First-principles data

| formula | symmetry | theory | lowest optical phonon at the zone centre (negative if imaginary) [cm⁻¹] |
|---|---|---|---|
| Zr<sub>4</sub>CN | Cmmm, no. 65 | HSE | 78.76 |